SevenNet-l3i5 (machine-learned potential) run on CaFePtSi2 [I-4m2] finished: C44 = 52.96 GPa, Poisson's ratio (Hill) = 0.318, longitudinal wave speed cL in a polycrystal = 5.026 km s⁻¹, polycrystalline shear wave velocity = 2.598 km s⁻¹, Debye temperature derived from elastic moduli = 340.8 K
SevenNet-0 (machine-learned potential) run on W2Mn3Co [No. 166] finished: C44 = 39.90 GPa, Poisson's ratio (Hill) = 0.414, longitudinal wave speed cL in a polycrystal = 5.050 km s⁻¹, polycrystalline shear wave velocity = 1.932 km s⁻¹, Debye temperature derived from elastic moduli = 281.2 K
HSEsol run on cubic Sc3In finished: C44 = 41.06 GPa, Poisson's ratio (Hill) = 0.314, longitudinal wave speed cL in a polycrystal = 4.880 km s⁻¹, polycrystalline shear wave velocity = 2.544 km s⁻¹, Debye temperature derived from elastic moduli = 299.3 K; vs experimental value: Sc3In (P63/mmc): Debye temperature 343 K (from elastic constants, sound velocity)
PET-OMat-S (machine-learned potential) run on In2Al6As7Sb [No. 156] finished: C44 = 27.46 GPa, Poisson's ratio (Hill) = 0.268, empirical-model Hv = 4.732 GPa, longitudinal wave speed cL in a polycrystal = 4.854 km s⁻¹, polycrystalline shear wave velocity = 2.731 km s⁻¹, Debye temperature derived from elastic moduli = 306.8 K